Calculated properties

Q: What does r2SCAN+rVV10 give for CsBiHgTe3 [Cmcm]?
A: The incompressibility is 22 GPa.

Q: What does DFT-PBEsol give for thorium ruthenium boride (ThRu2B2) [No. 70]?
A: The incompressibility is 208 GPa.

Task: estimate the DFT-r2SCAN result for Sc2Mg3Hg3 [P63/mcm].
Answer: incompressibility 57 GPa

Q: What does r2SCAN+rVV10 give for BaCd3Ga intermetallic [No. 107]?
A: The incompressibility is 47 GPa.